Computed values

compound; space group; method; result
Sr2ZnSn2; C2/m, monoclinic; DFT (r2SCAN); "ε″ (interband, 0.5 eV) 12; ε″ (interband, 0.75 eV) 15; ε″ (interband, 1 eV) 13; ε″ (interband, 1.25 eV) 15; ε″ (interband, 1.5 eV) 18; ε″ (interband, 2 eV) 22"
Mo2GeB; P63/mmc, hexagonal; DFT (r2SCAN); "ε″ (interband, 3 eV) 14; ε″ (interband, 5 eV) 16"
CeGa2Al2; I4/mmm, tetragonal; DFT (r2SCAN); "ε″ (interband, 3 eV) 22; ε″ (interband, 5 eV) 8.8"
Ag2Au3F6; R-3c, rhombohedral; DFT (r2SCAN); "ε″ (interband, 0.5 eV) 0.83; ε″ (interband, 0.75 eV) 4.0; ε″ (interband, 1 eV) 2.3; ε″ (interband, 1.25 eV) 0.77; ε″ (interband, 1.5 eV) 0.28; ε″ (interband, 2 eV) 0.79"
CaYMg14; P-6m2, hexagonal; DFT (r2SCAN); "ε″ (interband, 0.5 eV) 213; ε″ (interband, 0.75 eV) 86; ε″ (interband, 1 eV) 49; ε″ (interband, 1.25 eV) 39; ε″ (interband, 1.5 eV) 26; ε″ (interband, 2 eV) 9.7"
DyPdZn; P-62m, hexagonal; DFT (r2SCAN); "ε″ (interband, 0.5 eV) 109; ε″ (interband, 0.75 eV) 68; ε″ (interband, 1 eV) 35; ε″ (interband, 1.25 eV) 26; ε″ (interband, 1.5 eV) 18; ε″ (interband, 2 eV) 12"
Sc6Zn5Ga; Cmmm, orthorhombic; DFT (r2SCAN); "ε″ (interband, 3 eV) 13; ε″ (interband, 5 eV) 7.8"
Ti3TaIr12; P4/mmm, tetragonal; DFT (r2SCAN); "ε″ (interband, 3 eV) 38; ε″ (interband, 5 eV) 10"
La6RuIr2Br3; C2/m, monoclinic; r²SCAN+rVV10; "ε″ (interband, 0.5 eV) 23; ε″ (interband, 0.75 eV) 22; ε″ (interband, 1 eV) 11; ε″ (interband, 1.25 eV) 5.3; ε″ (interband, 1.5 eV) 5.6; ε″ (interband, 2 eV) 9.3"
Ti5ZnBi3; P63/mcm, hexagonal; DFT (r2SCAN); "ε″ (interband, 3 eV) 13; ε″ (interband, 5 eV) 13"
Zr5Ge2Te; I4/mcm, tetragonal; DFT (r2SCAN); "ε″ (interband, 3 eV) 12; ε″ (interband, 5 eV) 12"
Sc6NS2; P21/c, monoclinic; DFT (r2SCAN); "ε″ (interband, 3 eV) 6.9; ε″ (interband, 5 eV) 7.0"
ScPt2; I41/amd; DFT (r2SCAN); "ε″ (interband, 0.5 eV) 36; ε″ (interband, 0.75 eV) 20; ε″ (interband, 1 eV) 22; ε″ (interband, 1.25 eV) 24; ε″ (interband, 1.5 eV) 25; ε″ (interband, 2 eV) 23"
Pt5Zn2Ga; Pbam, orthorhombic; DFT (r2SCAN); "ε″ (interband, 0.5 eV) 63; ε″ (interband, 0.75 eV) 44; ε″ (interband, 1 eV) 39; ε″ (interband, 1.25 eV) 38; ε″ (interband, 1.5 eV) 49; ε″ (interband, 2 eV) 27"
Y2Cu3Ga6; P-62m; DFT (r2SCAN); "ε″ (interband, 0.5 eV) 79; ε″ (interband, 0.75 eV) 59; ε″ (interband, 1 eV) 37; ε″ (interband, 1.25 eV) 20; ε″ (interband, 1.5 eV) 19; ε″ (interband, 2 eV) 19"
Mg3AgZn8; R3m, rhombohedral; DFT (r2SCAN); "ε″ (interband, 0.5 eV) 41; ε″ (interband, 0.75 eV) 56; ε″ (interband, 1 eV) 72; ε″ (interband, 1.25 eV) 53; ε″ (interband, 1.5 eV) 43; ε″ (interband, 2 eV) 41"
ZrPt3Al2; P63/mmc, hexagonal; DFT (r2SCAN); "ε″ (interband, 0.5 eV) 15; ε″ (interband, 0.75 eV) 42; ε″ (interband, 1 eV) 32; ε″ (interband, 1.25 eV) 25; ε″ (interband, 1.5 eV) 18; ε″ (interband, 2 eV) 13"
Zr3NbBi; C2/m; DFT (r2SCAN); "ε″ (interband, 0.5 eV) 61; ε″ (interband, 0.75 eV) 47; ε″ (interband, 1 eV) 40; ε″ (interband, 1.25 eV) 35; ε″ (interband, 1.5 eV) 30; ε″ (interband, 2 eV) 25"
Sr2CuAuSb2; P-6m2, hexagonal; r²SCAN+rVV10; "ε″ (interband, 3 eV) 9.8; ε″ (interband, 5 eV) 5.5"
Pr2Ni2Cd; P4/mbm; DFT (r2SCAN); "ε″ (interband, 0.5 eV) 94; ε″ (interband, 0.75 eV) 60; ε″ (interband, 1 eV) 45; ε″ (interband, 1.25 eV) 31; ε″ (interband, 1.5 eV) 28; ε″ (interband, 2 eV) 23"
ScZrNiRu; Pmmm, orthorhombic; DFT (r2SCAN); "ε″ (interband, 3 eV) 17; ε″ (interband, 5 eV) 11"
Sc2RuIn2; I4/mmm, tetragonal; DFT (r2SCAN); "ε″ (interband, 3 eV) 19; ε″ (interband, 5 eV) 7.5"
PdSb; P21/m; DFT (r2SCAN); "ε″ (interband, 3 eV) 11; ε″ (interband, 5 eV) 7.1"
La8GeSe7; Fm-3m, cubic; r²SCAN+rVV10; "ε″ (interband, 0.5 eV) 10; ε″ (interband, 0.75 eV) 2.8; ε″ (interband, 1 eV) 2.0; ε″ (interband, 1.25 eV) 1.5; ε″ (interband, 1.5 eV) 2.0; ε″ (interband, 2 eV) 4.5"